Calculated properties

Task: estimate the rev-vdW-DF2 result for the reaction Rh(cod)(Cp)* → Rh(Cp)* + cod* on Rh(111) precovered with 5.1 O per nm² (1.57 nm² cell, cod: 1,5-cyclooctadiene) (remark: DFT didn't follow the whole path).
Answer: Rh-C distance in the transition state (breaking bond) 2.19 Å, magnitude of the transition state's imaginary frequency (rigid slab) 30 cm-1, net Bader charge on the adsorbate in the transition state 0.66 e and zero-point correction to the forward barrier 0.02 eV